{"compound": "monoclinic scandium oxyfluoride(100) slab", "space_group": "#14", "system": "top layer F, then Sc, from the bulk band edges", "method": "DFT-HSE06", "ionization potential [eV]": 8.7}
{"compound": "La2MgPtO6", "space_group": "P21/c", "system": "(001) surface, ending in half a plane of La2O2 over 2 O, from the bulk band edges", "method": "DFT-HSE06", "ionization potential [eV]": 4.5}
{"compound": "BaSrTa2O7(001) slab", "space_group": "#71", "system": "top layer Ba, then 2 O, from the bulk band edges", "method": "DFT-HSE06", "ionization potential [eV]": 5.2}
{"compound": "CaFe2(P2O7)2", "space_group": "P-1", "system": "(01-1) surface, ending in O over O and O, from the bulk band edges", "method": "r2SCAN+U", "ionization potential [eV]": 7.8}